Simulation summary

| Compound | Symmetry | System | Functional | Remark | Result |
|---|---|---|---|---|---|
| Ta6S11Br | P3, No. 143 | far pair | HSE06+D3(BJ) | - | density of states within about 0.4 eV of the Fermi level 0.433 states/eV per atom |
| NiAs-type magnesium telluride | P6_3/mmc, No. 194 | silicon substitutional on tellurium, 1 in 24 | DFT (LDA) | - | net spin moment of the cell 1.987 μB; largest spin moment on one atom 0.321 μB |
| Ti5Ge3 | P63/mcm | - | SOGGA | - | density of states within about 0.4 eV of the Fermi level 0.762 states/eV per atom |
| Mg2Cd3Se2Te3 | I-4m2 | Bi substituting for Mg, 1 in 6 | PBEsol+D3(BJ) | doubtful: the moment doesn't fit the electron count, so bands are partly filled on this k-mesh | net spin moment of the cell 0.872 μB; largest spin moment on one atom 0.188 μB |
| Sc7In | Fm-3m | - | DFT (r2SCAN) | - | density of states within about 0.4 eV of the Fermi level 1.392 states/eV per atom |
| Cu3SbSe4 | P-43m, No. 215 | neutral antimony monovacancy, 32-atom cell | r2SCAN+rVV10 | - | density of states within about 0.4 eV of the Fermi level 0.586 states/eV per atom |
| Ca2MgIn6 | P-3m1, No. 164 | - | r2SCAN+SOC | doubtful: it includes the strain energy of another functional's geometry | formation energy -0.37 eV/atom |
| CaMgRh2Ge2 | C2/m, No. 12 | neutral magnesium monovacancy, 24-atom cell, from the pure elements | DFT (LDA) | doubtful: it includes the strain energy of another functional's geometry | formation energy 2.02 eV |
| BiSb5Se2Te7 | P3m1, No. 156 | arsenic substitutional on selenium (3-fold site), 1 in 6 | optB88-vdW | doubtful: it includes the strain energy of another functional's geometry | substitution energy 0.87 eV |
| Hf2ZrSiC4 | P3m1, No. 156 | indium substitutional on silicon, 1 in 4 | DFT (r2SCAN) | - | substitution energy 1.46 eV |
| ZrIr2In(100) surface | I4/mmm, No. 139 | 6.4 Å film | r2SCAN+D3(BJ)-ATM | - | work function 4.23 eV |
| HfZrPt16 | C2/m, No. 12 | - | MACE-MPA-0 (machine-learned potential) | - | transverse speed of sound in a polycrystal 1.932 km/s; elastic Debye temperature 256.8 K |
| Y4TeSe2 | R-3m | neutral Y vacancy (6-fold site), 28-atom cell | DFT (r2SCAN) | - | mean outward shift of the defect site's first shell of neighbours -0.043 Å; largest shift of a host atom 0.087 Å |
| tetragonal scheelite BVO | I4_1/a, No. 88 | niobium substitutional on bismuth, 1 in 4 | hybrid DFT (HSE06) | doubtful: it includes the strain energy of another functional's geometry | substitution energy -2.91 eV |
| Cu7Zn | Fm-3m | neutral Zn vacancy, 32-atom cell | MS-PBEl | - | density of states within about 0.4 eV of the Fermi level 0.306 states/eV per atom |
| Nb4AlC2As | P-6m2, No. 187 | neutral aluminum self-interstitial, 32-atom cell | rev-vdW-DF2 | - | density of states within about 0.4 eV of the Fermi level 0.393 states/eV per atom |